Simulation summary

| crystal | system | theory | remark | enthalpy at 298 K relative to the separated reactants [kJ/mol] |
|---|---|---|---|---|
| exit-channel complex of the gas-phase Ir(CH$_2$CHCH$_2$)(CO)$_3$ + SiH$_2$Cl$_2$ → IrCl(CO)$_3$ + SiH$_2$ClCH$_2$CHCH$_2$ ligand exchange | calculated as a singlet | r2SCAN-D4//ωB97X-D3(BJ) | not checked against measurements | -9.2 |